{"formula": "HNMe2 adsorbed on hydroxylated hexagonal La2O3(0001), with 10.0 OH per nm²", "case": "coverage 0.83 × 10¹⁴ cm⁻², molecular state", "xc": "r2SCAN+rVV10", "remark": "one of several forms of this termination; the surface is metastable, as it has a lower form; a bond of the surface opens", "net Bader charge of the adsorbate [e]": -0.01, "adsorbate-induced shift of the vacuum level [eV]": 0.04}
{"formula": "gaseous Fe(CO)4(NCMe)⁺", "case": "doublet, cation of: (acetonitrile)tetracarbonyliron", "xc": "ωB97X-D3(BJ)", "shortest distance from the central iron atom to a ligand carbon atom [Å]": 1.854, "center-to-ligand d_max(Fe–C) [Å]": 1.940, "internuclear separation R(Fe–N) [Å]": 1.974, "narrowest C–Fe–C angle [deg]": 90, "largest ∠C–Fe–C [deg]": 169, "smallest C–Fe–N bond angle [deg]": 89}
{"formula": "H-covered AlN(0001)", "case": "reaction CH3(g) + H* → CH4(g) (abstraction by a radical) at a surface Al atom, H on three top atoms in four, 1.00 nm² cell", "xc": "r2SCAN+rVV10", "ZPE correction to the activation barrier, relative to the adsorbed state [eV]": -0.02, "zero-point vibrational energy (ZPVE) correction to the TS energy, relative to the separated reactants [eV]": 0.07, "change in the pre-reaction adsorption energy on including ZPE [eV]": 0.09, "ZPE(separated products) − ZPE(separated reactants) [eV]": 0.20}
{"formula": "an adlayer of CH2CHCHCH2 on Ir(211)", "case": "1.09 nm² cell", "xc": "RPBE//rev-vdW-DF2", "remark": "a forced packing, past saturation", "average adsorption energy per adsorbate at a coverage of 4.6 nm⁻² (negative if bound) [eV]": -0.04, "average adsorption energy per adsorbate at a coverage of 5.5 nm⁻² (negative if bound) [eV]": 0.70}